Computed values

When CaAl2Se4 (Cccm) is calculated with AMSET (on r2SCAN's bands), the mobility of electrons in the photodiode is 34.1 cm²/(V s) and the mobility of holes in the photodiode is 14.9 cm²/(V s).
When α-SrCN2 (Pnma) is calculated with AMSET (on r2SCAN's bands), the mobility of electrons in the photodiode is 16.3 cm²/(V s) and the mobility of holes in the photodiode is 5.8 cm²/(V s).
When CaAl2O4 (P21) (wavelength: 193, thickness: 2000, diameter: 80, bias: 5, gap: HSE06, bands: semilocal) is calculated with AMSET (on r2SCAN's bands), the mobility of electrons in the photodiode is 32.6 cm²/(V s) and the mobility of holes in the photodiode is 0.8 cm²/(V s).
When HgMgS$_4$Zn$_2$ (I$\bar{4}$2m, No. 121) is calculated with AMSET (on r2SCAN's bands), the mobility of electrons in the photodiode is 133.9 cm²/(V s) and the mobility of holes in the photodiode is 13.1 cm²/(V s).